First-principles data

r2SCAN gives a neutral vacancy on the oxygen sublattice (V(O)) in ordered Hg0.25Zn0.75O (space group Pm) (μ_O at the O-rich limit) an E_form of 0.95 eV.

r2SCAN predicts that a neutral N vacancy in La2WN3 (space group C2/m) (N-rich) has an E_form of 2.50 eV.

r2SCAN+rVV10 gives a neutral Ag vacancy in Ag2GaBSe4 (space group I-4) (Ag-rich) an E_form of 0.41 eV.

r2SCAN+U predicts that a neutral Mn vacancy in Mn2GaO4 (space group Imma) (Mn-rich) has an E_form of 4.30 eV.

r2SCAN gives a neutral Fe vacancy in D03 Fe3Ga (space group Fm-3m) (Fe-rich) an E_form of 0.30 eV.

r2SCANh predicts that a neutral vacancy on the selenium sublattice (V(Se)) in Al2Cu2Se3Te (space group C2) (μ_Se at the Se-rich limit) has an E_form of 3.61 eV.

r2SCAN+rVV10 gives a neutral Mg vacancy in Mg2CdTe3 (space group Cc) (Mg-rich) an E_form of 4.29 eV.

r2SCAN+rVV10 predicts that a neutral Te vacancy in Y3GaTe2 (space group Immm) (Te-rich) has an E_form of 4.35 eV.

r2SCAN predicts that a neutral Fe vacancy in Fe4Si (space group I4/m) (Fe-rich) has an E_form of 1.01 eV.

r2SCAN gives a neutral vacancy on the tungsten sublattice (V(W)) in wolframite-type MgO4W (space group P2/c) (μ_W at the W-rich limit) an E_form of 14.24 eV.

r2SCAN predicts that a neutral vacancy on the sulfur sublattice (V(S)) in BaNbS3 (space group P63/mmc) (μ_S at the S-rich limit) has an E_form of 2.40 eV.

r2SCAN+rVV10 gives a neutral vacancy on the silver sublattice (V(Ag)) in Ag3F7Hf (space group Cm) (μ_Ag at the Ag-rich limit) an E_form of 1.52 eV.